Simulation summary

| Formula | Case | Theory | Remark | Shift in the O K-edge absorption threshold with respect to the same atom without the defect [eV] | ΔE_centroid (O K-edge XAS, relative to the same atom without the defect) [eV] |
|---|---|---|---|---|---|
| a-InGaZnO (In:Ga:Zn = 3:1:1) | O atom (neighbours Zn at 2.05 Å (which has 4 O), Zn at 2.08 Å (4 O), In at 2.10 Å (5 O), In at 2.16 Å (4 O); 2.46 Å from the defect) at an O vacancy (charge +2; the missing O was bonded to 3 In and 1 Zn; nearest metals In at 2.5 Å, In at 2.6 Å, Zn at 2.7 Å, In at 2.9 Å and In at 3.4 Å) | r2SCAN with a full core hole | such values missed their lab check; a learned potential made the glass | -0.05 | -0.12 |
| a-InGaZnO (In:Ga:Zn = 2:1:1) | O atom (neighbours Ga at 1.85 Å (which has 4 O), Zn at 1.99 Å (4 O), In at 2.07 Å (4 O); 2.1 Å from the defect) at an O vacancy (charge +2; the missing O was bonded to 2 In and 1 Zn; nearest metals In at 2.5 Å, In at 2.5 Å, Zn at 2.6 Å, Ga at 2.7 Å and Ga at 3.4 Å) | LAK with a full core hole on r2SCAN geometries | such values missed their lab check; a learned potential made the glass | 0.08 | 0.42 |